Calculated properties

crystal  space group  case  method  remark  result
tetragonal PdPtNi₂  P4/mmm  on the lattice of FePtNi2  DFT (PBEsol)  without LO-TO splitting  ω_max(Γ) 289 1/cm
monoclinic Ge₅C₃  Cm  +2% biaxial strain in the (001) plane, other dimensions held  r2SCAN meta-GGA  -  mean nearest-neighbor separation 1.935 Å; minimum first-shell distance around C 1.580 Å; longest C bond length in the first coordination shell 1.584 Å
monoclinic MgAl₂Se₃S  Cm  -  r2SCAN meta-GGA  -  static dielectric constant 7.4
KTlCu4Nb2S8  Pm  -  DD-RSH-CAM+SOC  -  calculated E_g 3.03 eV
monoclinic Pb₂Sn₂HgS₅  Cm  -0.75% biaxial strain in the (010) plane  DFT (PBEsol)  -  strain energy 0.964 meV/atom; mean in-plane stress (negative in compression) -0.853 GPa
trigonal DyFe₂O₆  P3̄1m  -  r2SCAN meta-GGA  -  atomic volume 11.0 Å3/atom
AgCdScSe3  Cm  -  HSE06 hybrid DFT  -  calculated min. direct gap 2.226 eV
Cs2PdH4  I4/mmm  -  HSE12s  -  calculated E_g 3.74 eV
tetragonal Ca₅Bi₂O₂  P4/mmm  -  r2SCAN0  -  atomic volume 24.0 Å3/atom
tetragonal CuInSiS₄  I4̄  +1% biaxial strain in the (001) plane  r2SCAN meta-GGA  without LO-TO splitting  ω_max(Γ) 522 1/cm
RbBa2TaO5  Immm  +1.6% biaxial strain in the (010) plane  r2SCAN+D3(BJ)  -  atomic volume 17.9 Å3/atom
trigonal LiLaSTe  P3m1  -  r2SCAN meta-GGA  -  atomic volume 29.7 Å3/atom
monoclinic ZnHgSeTe  Cm  -  DFT (PBEsol)  -  volumetric mass density 6.939 g cm⁻³; mean nearest-neighbor separation 2.573 Å; a-axis length 7.417 Å; length of lattice vector b 4.301 Å; c-axis lattice parameter 14.18 Å; conventional unit-cell parameter β 90.03 degrees
AgSb3  P4/mmm  on the lattice of AgIn3  HSE06 hybrid DFT  -  electronic density of states near the Fermi level (within about 0.2 eV) 0.430 states/eV per atom; ⟨v_F⟩ 9.527 10⁵ m/s
rhombohedral In₂Al₅As₆Sb  R3m  -  r2SCAN+SOC  doubtful: it includes the strain energy of another functional's geometry  ΔE_f -0.48 eV atom⁻¹
rhombohedral Sr₃NiO₄  R3̄c  -  PBEsol+DMFT  -  maximum dynamically screened moment of a d shell in the paramagnetic state 1.871 μB; largest instantaneous d-shell moment m_inst 1.915 μB
monoclinic Ga₄TiO₈  C2/m  -  HSE06 hybrid DFT  -  ΔE_f -2.25 eV atom⁻¹
hexagonal Sc₂S  P6₃mc  -  MACE-MPA-0 (machine-learned potential)  -  atomic volume 20.8 Å3/atom
tetragonal LiBSe₂  I4̄2d  -  MACE-MPA-0 (machine-learned potential)  -  VRH shear modulus G 26.08 GPa; polycrystalline Young's modulus (Hill) 67.83 GPa; elastic stiffness coefficient c11 93.38 GPa; elastic stiffness coefficient c12 29.90 GPa; elastic stiffness coefficient c13 47.19 GPa; elastic stiffness coefficient c33 75.08 GPa
trigonal SrCrF₆  P312  on the lattice of SrMoF6  HSE06 hybrid DFT  -  calculated E_g 3.21 eV
monoclinic Sc₄CB  P2/m  on the lattice of Sc4CN  DFT-LDA  -  electronic density of states near the Fermi level (within about 0.2 eV) 1.064 states/eV per atom
rhombohedral HgZn₄STe₄  R3m  -  PET-MAD-S 1.6 (machine-learned potential)  -  wavenumber of the lowest-lying optical phonon at the Brillouin zone centre (negative if imaginary) 21.83 1/cm
monoclinic GeSiC  Cm  -  DFT (PBEsol)  -  wavenumber of the lowest-lying optical phonon at the Brillouin zone centre (negative if imaginary) 109.8 1/cm
trigonal Hg₃Zn₅S₅Se₃  P3m1  -2.4% biaxial strain in the (0001) plane  DFT (PBEsol)  without LO-TO splitting  ω_max(Γ) 332 1/cm
NaNCO  R-3  -  DFT (PBEsol)  -  calculated min. direct gap 5.010 eV
cubic Ba₃MgO₄  Pm3̄m  -  DFT-LDA  doubtful: it includes the strain energy of another functional's geometry  E_mix (ref. MgO and BaO, both Fm3̄m) 378.6 meV/atom
trigonal ScGaAlN₃  P3m1  +1% uniaxial strain along [1-100]  r2SCAN meta-GGA  -  strain energy 1.100 meV/atom; uniaxial stress (tension positive) 3.704 GPa
orthorhombic Ag₂CdSiS₄  Pmn2₁  -0.8% biaxial strain in the (010) plane  DFT (PBEsol)  without LO-TO splitting  ω_max(Γ) 515 1/cm
BeAl2SiN4  I-42m  -  DFT (PBEsol)  -  ΔE_f -1.39 eV atom⁻¹
rhombohedral MgCdC₂N₄  R3̄m  2 + 2 superlattice  r2SCAN meta-GGA  -  lattice thermal conductivity (κ_xx + κ_yy + κ_zz)/3 at 300 K 6.023 W/(m K); in-plane (⊥ c) lattice thermal conductivity at 300 K 6.771 W/(m K); c-axis phonon thermal conductivity κ_ph at T = 300 K 4.528 W/(m K); average κ_L at 300 K (isotopically pure) 6.084 W/(m K)
Na2HgGeTeSSe2  P1  -  HSE06 hybrid DFT  -  calculated E_g 1.15 eV
hexagonal TiNiGe  P6̄2m  -  PET-OMat-S (machine-learned potential)  -  atomic volume 14.0 Å3/atom